1. InGaZnO4 (amorphous, low density, 5.53 g/cm³), O atom (bonded to 2 In, 1 Ga and 1 Zn; to 1 Ga and 2 Zn without the defect; 2.58 Å from the defect) at interstitial H (charge -1; as H on metal; nearest metals Ga at 1.7 Å, Zn at 1.8 Å, Zn at 2.1 Å, Zn at 3.3 Å and Ga at 3.7 Å): HSE06 on r2SCAN geometries (remark: such values missed their lab check; a learned potential made the glass; usually not the lowest form at this charge; includes a lasting rearrangement of the glass) C_Q(¹⁷O) 4.30 MHz